First-principles data

amorphous-phase InGaZnO$_{4}$, O atom (bonded to 2 In, 1 Ga and 1 Zn; 2.96 Å from the defect) at an O vacancy holding two H (charge +2; as one H on metal and a hydroxyl; the missing O was bonded to 3 In; nearest metals In at 2.0 Å, In at 2.1 Å, In at 2.3 Å, Zn at 3.1 Å and In at 3.2 Å) by r2SCAN (remark: not checked against measurements; a learned potential made the glass; without the cell's charged background, about 0.2 eV higher per unit of positive charge; with the core hole its sign may differ) => ΔE$_{B}$(O 1s, initial state) with respect to the pristine-film O average 0.03 eV, initial-state contribution to the O 1s binding energy shift, referenced to the same atom with no defect present 0.34 eV